Simulation summary

Calculations on TiZn2In [P4/mmm] with r2SCAN yield a calculated density of 7.39 g/cm^3, an energy above the lowest-energy combination of other phases of -2 meV/atom, a cohesive energy E_c of 2.73 eV per atom and a Fermi-level density of states of 0.42 per eV per atom.
With r2SCAN, we obtain for MnZr2Se4 [C2/m] a calculated density of 5.88 g/cm^3, an energy above the lowest-energy combination of other phases of 12 meV/atom, a cohesive energy E_c of 4.93 eV per atom and a Fermi-level density of states of 0.30 per eV per atom.